DFT results

formula  symmetry  case  functional  remark  result
Zr2TaNbGe2  Immm  -2.4% biaxial strain in the (001) plane  DFT-r2SCAN  -  mean atomic volume 18 Å^3/atom
Nb6GaPb  Pm-3  -  SevenNet-0 (machine-learned potential)  -  B0 171 GPa
Y3NiLiCuAl3  P-62c  -  DFT-r2SCAN  -  mean atomic volume 19 Å^3/atom
PbZn4S3Se2  C2/m  -  DFT-r2SCAN  -  density ρ 6.047 g/cm^3; nearest-neighbor distance averaged over all atoms 2.531 angstrom; cell parameter a 12.41 angstrom; lattice parameter b 3.716 angstrom; lattice constant c 9.670 angstrom; angle between the a and c axes of the conventional cell 117.1 °
Ba4MnCuSi6  Fmm2, #42  -  AM05  not the ground state  magnetic moment 0.3 μB/atom
TiNi5Cu2  I4/mmm, #139  -1.6% (001) biaxial strain  GAM  -  E(ε) − E(0) 3.068 meV per atom; mean biaxial stress (tension positive) -2.254 GPa
InNbH5  Imma, #74  -  DFT-PBEsol  -  formation enthalpy 0.3 eV per atom
MnSn2  I4/mcm, #140  -1.2% (110) biaxial strain  DFT-PBEsol  -  calculated Eg 0.0 eV
Nb4Al3  P6/mmm, #191  -  HSE12  -  mean atomic volume 16 Å^3/atom
Ca2Co2N3  C2/m, #12  -  DFT-PBEsol  -  mean atomic volume 12 Å^3/atom
RuNi2Si4  R-3m, #166  -  MACE-MPA-0 (machine-learned potential)  -  mean atomic volume 14 Å^3/atom
Cs3KF4  R3m, #160  -  SevenNet-l3i5 (machine-learned potential)  -  C44 8.17 GPa; ν (Hill average) 0.284; longitudinal acoustic velocity (polycrystalline average) 2.689 km/s; S-wave velocity of the polycrystalline material 1.478 km/s; elastic-constant Debye temperature TD 162.8 K
Y2OS2  P4/nmm  on the lattice of Bi2OS2  r2SCAN+D3(BJ)  -  nearest-neighbor distance averaged over all atoms 2.469 angstrom; avg. 1NN shell distance (Y site) 2.539 angstrom
Al8P5As3  Amm2, #38  -  PET-OMat-S (machine-learned potential)  -  formation enthalpy -0.6 eV per atom
U2Ni3Al  P63/mmc, #194  -  OFR2  -  density of states N(E) averaged over approximately EF ± 0.4 eV 1.343 states/eV per atom; near-EF spin polarization 11.53 %; maximum local spin moment 1.124 μ_B
Hf4MoN4  I4/m  on the lattice of Hf4ZrN4  PET-MAD-S 1.6 (machine-learned potential)  -  C44 115.6 GPa; ν (Hill average) 0.261; longitudinal acoustic velocity (polycrystalline average) 5.169 km/s; S-wave velocity of the polycrystalline material 2.941 km/s; elastic-constant Debye temperature TD 414.1 K
V3S2Se4  P3m1, #156  in the Mo3S2Se4 lattice  DFT-r2SCAN  -  magnetic moment 0.3 μB/atom
MnFePb2  P4/mmm, #123  -  PET-OMat-S (machine-learned potential)  doubtful: it relaxed to a cell whose proportions differ from the given one's by over 8%  formation enthalpy 0.6 eV per atom
MnRuRhGe  F-43m  -3% biaxial strain in the (001) plane, other dimensions held  DFT-r2SCAN  -  density of states N(E) averaged over approximately EF ± 0.2 eV 0.508 states/eV per atom; Fermi-surface average of vF 2.759 10⁵ m/s; near-EF spin polarization 90.59 %; maximum local spin moment 3.477 μ_B; E(ε) − E(0) 41.61 meV per atom; mean biaxial stress (tension positive) -17.26 GPa
Hg3Cd5S7Se  P3m1, #156  in the Hg3Zn5S7Se lattice  DFT-HSE06  -  calculated Eg 1.4 eV
MnFe2Ga  P4/mmm, #123  -  DFT-PBEsol  not the ground state  density ρ 8.339 g/cm^3; nearest-neighbor distance averaged over all atoms 2.487 angstrom; cell parameter a 3.517 angstrom; lattice constant c 7.612 angstrom; average nearest-neighbor distance at the 12-coordinate Fe site 2.556 angstrom
Cu6InSn  P-6m2, #187  -  DFT-r2SCAN  -  mean atomic volume 14 Å^3/atom
HgZnSeTe  P1, #1  P1 ordering, 58% unlike pairs  DFT-HSE06  -  calculated Eg 0.9 eV
MoPt5  P-62m, #189  -  EAM (force field)  -  mean atomic volume 15 Å^3/atom
CS2  P63/mmc, #194  pressure: 1.5 GPa  HSE06+D3(BJ)  -  density of states N(E) averaged over approximately EF ± 0.2 eV 0.386 states/eV per atom; enthalpy relative to the Pnma phase 1430 meV per atom
CaAgSb  P-6m2  -  GAM  doubtful: it relaxed to a cell whose proportions differ from the given one's by over 8%  formation enthalpy -0.3 eV per atom
BaAu5  P6/mmm, #191  -  mBEEF  doubtful  density of states N(E) averaged over approximately EF ± 0.2 eV 0.403 states/eV per atom
CBrN  I4mm, #107  pressure: 4 GPa  HSE06+D3  -  calculated Eg 5.4 eV
Zr3NbAl2N2  P3m1, #156  -  PET-MAD-S 1.6 (machine-learned potential)  -  G_VRH 101.9 GPa; E_Hill 248.8 GPa; C11 273.4 GPa; C12 77.34 GPa; C13 94.96 GPa; C33 256.4 GPa
1T-ZrTe2  -  -2% strain applied along the [11-20] axis  DFT-PBEsol  -  calculated Eg 0.0 eV
Nb6MnTl  Pm-3, #200  -  DFT-HSE06  -  B0 192 GPa
Ti4RuAu  P4/mmm, #123  +3.6% strain applied along the [001] axis  DFT-r2SCAN  doubtful  E(ε) − E(0) 7.481 meV per atom